SrSnTeO6 [#149] by r²SCAN (remark: signs depend on the cell's orientation) → SHG coefficient d22 0.50 pm/V
CaY2ZrO6 [#146] by r²SCAN (remark: signs depend on the cell's orientation) → SHG coefficient d11 0.93 pm/V, SHG coefficient d31 0.33 pm/V, SHG coefficient d22 -0.26 pm/V, SHG coefficient d33 0.17 pm/V
kurgantaite (SrCaB5O9Cl·H2O) by r²SCAN (remark: signs depend on the cell's orientation) → SHG coefficient d32 -0.39 pm/V, SHG coefficient d16 0.33 pm/V, SHG coefficient d23 0.14 pm/V, SHG coefficient d14 0.09 pm/V
Ca2CdP2 [#36] by r²SCAN (remark: signs depend on the cell's orientation) → SHG coefficient d33 -13.3 pm/V, SHG coefficient d32 -9.17 pm/V, SHG coefficient d31 6.86 pm/V
SrCl2·6H2O [#150] by r²SCAN (remark: signs depend on the cell's orientation) → SHG coefficient d11 0.25 pm/V
TeS [#1] by r²SCAN (remark: signs depend on the cell's orientation) → SHG coefficient d23 -12.7 pm/V, SHG coefficient d32 12.7 pm/V, SHG coefficient d31 -9.57 pm/V, SHG coefficient d33 -3.31 pm/V
ordered RuSe0.5S1.5 [#4] by r²SCAN (remark: signs depend on the cell's orientation) → SHG coefficient d23 7.23 pm/V, SHG coefficient d16 5.40 pm/V, SHG coefficient d14 -4.53 pm/V, SHG coefficient d22 -3.49 pm/V
Mg2GaSbO6 [R3] by r²SCAN (remark: signs depend on the cell's orientation) → SHG coefficient d33 -2.96 pm/V, SHG coefficient d22 1.18 pm/V, SHG coefficient d11 0.60 pm/V, SHG coefficient d31 -0.47 pm/V
CaLaPTe [#160] by r²SCAN (remark: signs depend on the cell's orientation) → SHG coefficient d33 -23.1 pm/V, SHG coefficient d22 -4.97 pm/V, SHG coefficient d31 -2.06 pm/V
Ga5P3Se2S [#25] by r²SCAN (remark: signs depend on the cell's orientation) → SHG coefficient d32 37.1 pm/V, SHG coefficient d31 -36.5 pm/V, SHG coefficient d33 -5.88 pm/V
LiTl3Mo2O8 [#186] by r²SCAN (remark: signs depend on the cell's orientation) → SHG coefficient d31 -1.80 pm/V, SHG coefficient d33 0.12 pm/V
TeOF2 [#4] by r²SCAN (remark: signs depend on the cell's orientation) → SHG coefficient d22 -1.37 pm/V, SHG coefficient d23 -1.00 pm/V, SHG coefficient d14 0.84 pm/V, SHG coefficient d16 -0.05 pm/V
Al2Si2O5(OH)4 [P1] by r²SCAN (remark: signs depend on the cell's orientation) → SHG coefficient d33 0.89 pm/V, SHG coefficient d22 -0.12 pm/V, SHG coefficient d12 0.12 pm/V, SHG coefficient d16 -0.04 pm/V, SHG coefficient d14 0.04 pm/V, SHG coefficient d32 -0.03 pm/V
ordered Ga0.5Al0.5PS4 [#16] by r²SCAN (remark: signs depend on the cell's orientation) → SHG coefficient d14 -0.65 pm/V
yttrium metaphosphate [#9] by r²SCAN (remark: signs depend on the cell's orientation) → SHG coefficient d32 0.68 pm/V, SHG coefficient d11 0.36 pm/V, SHG coefficient d33 -0.26 pm/V, SHG coefficient d13 -0.14 pm/V, SHG coefficient d31 -0.12 pm/V, SHG coefficient d12 -0.04 pm/V
Zn3BeSe4 [#215] by r²SCAN (remark: signs depend on the cell's orientation) → SHG coefficient d14 14.7 pm/V